First-principles data

* PuIrIn₅ (space group P4/mmm): r²SCAN electrons per atom (filled shells, Pu 6d) 2.7, band centre from the Fermi level (filled shells, Pu 6d) -2.89 eV, electrons per atom (filled shells, Pu 5f) 5.5, band centre from the Fermi level (filled shells, Pu 5f) -0.77 eV, electrons per atom (filled shells, Ir 5d) 8.1, band centre from the Fermi level (filled shells, Ir 5d) -2.55 eV
* SrYAgS₃ (space group Pnma): r²SCAN electrons per atom (filled shells, Ag 4d) 9.8, band centre from the valence band top (filled shells, Ag 4d) -3.94 eV, electrons per atom (filled shells, Y 4d) 1.8, electrons per atom (filled shells, S 3p) 5.0, band centre from the valence band top (filled shells, S 3p) -2.37 eV
* LiCu₂AsSe₄ (space group I4̄2m): r²SCAN electrons per atom (filled shells, Cu 3d) 9.7, band centre from the valence band top (filled shells, Cu 3d) -2.13 eV, electrons per atom (filled shells, As 4s) 1.6, band centre from the valence band top (filled shells, As 4s) -12.66 eV, electrons per atom (filled shells, As 4p) 2.8, electrons per atom (filled shells, Se 4p) 4.7
* Ca2LaPt3 (space group Cmmm): r²SCAN electrons per atom (filled shells, La 5d) 2.3, band centre from the Fermi level (filled shells, La 5d) -3.14 eV, electrons per atom (filled shells, La 4f) 0.2, band centre from the Fermi level (filled shells, La 4f) -2.61 eV, electrons per atom (filled shells, Pt 5d) 9.3, band centre from the Fermi level (filled shells, Pt 5d) -2.95 eV
* Ba2MgUTe5 (space group Cmc21): r2SCAN+rVV10 electrons per atom (filled shells, Ba 5p) 6.0, band centre from the valence band top (filled shells, Ba 5p) -13.32 eV, electrons per atom (filled shells, U 6d) 2.5, electrons per atom (filled shells, U 5f) 2.9, band centre from the valence band top (filled shells, U 5f) -0.89 eV, electrons per atom (filled shells, Te 5s) 1.8
* C₂₄H₂₆N₄S₂ (space group P1̄): r2SCAN+rVV10 electrons per atom (filled shells, S 3p) 3.8, band centre from the valence band top (filled shells, S 3p) -3.77 eV
* Rb2Tl2PdO6 (space group C2/m): r²SCAN electrons per atom (filled shells, Rb 4p) 5.9, band centre from the valence band top (filled shells, Rb 4p) -10.03 eV, electrons per atom (filled shells, Tl 6s) 0.9, band centre from the valence band top (filled shells, Tl 6s) -4.95 eV, electrons per atom (filled shells, Tl 6p) 0.7, band centre from the valence band top (filled shells, Tl 6p) -2.89 eV
* TlMn₂InCl₆ (space group C2/c): r2SCAN+U+rVV10 electrons per atom (filled shells, Tl 6s) 2.0, band centre from the valence band top (filled shells, Tl 6s) -3.60 eV, electrons per atom (filled shells, Tl 6p) 0.8, electrons per atom (filled shells, Mn 3d) 5.2, band centre from the valence band top (filled shells, Mn 3d) -3.52 eV, electrons per atom (filled shells, In 5s) 1.9
* Ba₈Sr₂Ga (space group C2/m): r²SCAN electrons per atom (filled shells, Ba 5p) 6.0, band centre from the Fermi level (filled shells, Ba 5p) -14.68 eV, electrons per atom (filled shells, Ga 4s) 1.8, band centre from the Fermi level (filled shells, Ga 4s) -5.49 eV, electrons per atom (filled shells, Ga 4p) 3.4, band centre from the Fermi level (filled shells, Ga 4p) -0.90 eV
* La₃PtN (space group Pnma): r²SCAN electrons per atom (filled shells, N 2p) 3.9, band centre from the Fermi level (filled shells, N 2p) -2.85 eV
* Ce₃NiSiS₇ (space group P6₃): r²SCAN electrons per atom (filled shells, S 3p) 4.6, band centre from the Fermi level (filled shells, S 3p) -3.60 eV
* C₁₃H₂₃N₃O₃ (space group P1): r2SCAN+rVV10 electrons per atom (filled shells, N 2p) 3.6, band centre from the valence band top (filled shells, N 2p) -4.84 eV